DFT results

PdAu$_4$ [C2/m], -1.5% biaxial strain in the (010) plane | EAM (force field) | atomic volume: 16.4 Å³/atom
Sn$_2$Se$_3$Te [P3m1] | rSCAN (remark: doubtful: it includes the strain energy of another functional's geometry) | formation energy from the elements: -0.10 eV atom⁻¹